Calculated properties

In experiments on TiO2 (rutile, P42/mnm), the mean surface energy is 2.2 J/m² (anhydrous surface). Within MACE-MPA-0 (machine-learned potential), rutile titanium dioxide(100) (11.6 Å thick layer) is found to have a surface energy per unit area of 0.60 J/m². When Ag (Fm-3m) is measured, the mean surface energy is 1.12 J/m² (solid at melting point). 4H-silver(0001) (12.1 Å thick layer) was studied in PET-OMat-S (machine-learned potential), where its surface energy per unit area equals 0.69 J/m². Within SevenNet-0 (machine-learned potential), the (001) surface of rock-salt SrO (space group Fm-3m) (13.0 Å film) is found to have a surface energy per unit area of 0.46 J/m². alpha-NaFeO2-type SrHfN2(11-20) (8.2 Å thick layer) was studied in PW91 (remark: doubtful: it includes the strain energy of another functional's geometry), where its surface energy per unit area equals 1.67 J/m².